Calculations on the (11-20) surface of RbBrF6 (R-3m) (3.9 Å film) with HSE yield a calculated smallest direct gap of 5.206 eV.

With HISS, we obtain for the (100) surface of InAl2As3 (Pmn21) (12.3 Å film) a calculated smallest direct gap of 2.181 eV.

Calculations on a 2D sheet of HfS₅Se₃Sn₃ (Pm, No. 6) (1 monolayer) with rVV10 yield a calculated smallest direct gap of 0.579 eV.

Experiment gives bulk SrS (NaCl structure, Fm-3m) a smallest direct gap of 4.83 eV (2 K, at X). With rVV10, we obtain for the (110) surface of rock-salt SrS (Fm-3m) (4.2 Å film) a calculated smallest direct gap of 2.493 eV.

When bulk FLaS (tetragonal, PbFCl type, P4/nmm) is measured, the optical gap is 3.0 eV (diffuse reflectance). With HSE12s, we obtain for FLaS (11-20) (P-6m2, No. 187) (8.2 Å thick) a calculated smallest direct gap of 2.994 eV.

Calculations on HfS₄Sr₂ (Pbam, No. 55) with r²SCAN yield a calculated smallest direct gap of 1.864 eV.

With HISS, we obtain for BeSe₄Zn₃ (11-20) (R3m, No. 160) (9.7 Å thick) a calculated smallest direct gap of 3.523 eV.

Calculations on a (100)-oriented film of Ba₂HIO (approximately 12 Å thick, indexed in the ordered unit cell, with Pb on the outermost Ba sites) with HSE yield a calculated smallest direct gap of 3.109 eV.

With HISS, we obtain for As₂BaCaCd (100) (Cmc2₁, No. 36) (4.4 Å thick) a calculated smallest direct gap of 1.344 eV.

When Ga2S3 (Cc) is measured, the band gap is 3.2 eV. Calculations on Ga₂S₃ (Cm, No. 8) with r²SCAN yield a calculated smallest direct gap of 1.956 eV.

Calculations on F₇Lu₂Tl (Cmmm, No. 65) with HSE yield a calculated smallest direct gap of 6.878 eV.

With WC, we obtain for AsGaMg (001) (C2, No. 5) (22.5 Å thick) (remark: doubtful: the cells may differ in a second way, such as a distortion that only some of them made, so their differences needn't come from the stated change) a calculated smallest direct gap of 0.302 eV.

With HISS+SOC, we obtain for a 2D sheet of O₄ScTa (P2/m, No. 10) (2 layers thick) a calculated smallest direct gap of 5.895 eV.

Calculations on Br₂CsF₂Rb (110) (I4mm, No. 107) (11.8 Å thick) with r²SCAN yield a calculated smallest direct gap of 2.878 eV.

Calculations on MgNiO3 (R-3) with GGA-PBEsol yield a calculated smallest direct gap of 1.214 eV.

With r²SCAN+D3(BJ), we obtain for AgCl₃Mg (R-3, No. 148) a calculated smallest direct gap of 3.789 eV.